Calculated properties

According to PET-OMat-S (machine-learned potential), Li₅Ir₆Al [No. 71] has a lowest optical phonon frequency at Γ (imaginary shown as negative) of -60.92 1/cm. According to PBEsol, La₄RuAg₃ [No. 25] has a lowest optical phonon frequency at Γ (imaginary shown as negative) of 27.88 1/cm. According to SevenNet-0 (machine-learned potential), Mg₄RhPd₂Ag [No. 166] has a lowest optical phonon frequency at Γ (imaginary shown as negative) of 68.16 1/cm. At the PBEsol level, Pt₂Ga [No. 194] shows a lowest optical phonon frequency at Γ (imaginary shown as negative) of 37.56 1/cm. At the PBEsol level, Ga₂Al₃As₅ [No. 8] shows a lowest optical phonon frequency at Γ (imaginary shown as negative) of 69.20 1/cm. At the HSE06 level, PbCuO₂ [No. 65] shows a lowest optical phonon frequency at Γ (imaginary shown as negative) of -93.76 1/cm. According to PBEsol, La₃Cd₂Sn₄ [No. 12] has a lowest optical phonon frequency at Γ (imaginary shown as negative) of 39.59 1/cm. At the PET-OMAD-S (machine-learned potential) level, Y2WMoSi2C [Cm] shows a lowest optical phonon frequency at Γ (imaginary shown as negative) of 139.5 1/cm. According to PBEsol, CsBiS₂ [No. 160] has a lowest optical phonon frequency at Γ (imaginary shown as negative) of 43.58 1/cm, a mean clamped-ion dielectric constant of 7.900 and a polarization-averaged long-wavelength refractive index of 2.811. According to PET-OMat-S (machine-learned potential), CoPb₈ [No. 189] has a lowest optical phonon frequency at Γ (imaginary shown as negative) of 17.95 1/cm. According to PBEsol, Fe₄Ni₅ [No. 87] has a lowest optical phonon frequency at Γ (imaginary shown as negative) of -56.68 1/cm. According to PET-OMat-S (machine-learned potential), ZrTiV₃Ir [No. 160] has a lowest optical phonon frequency at Γ (imaginary shown as negative) of 146.1 1/cm.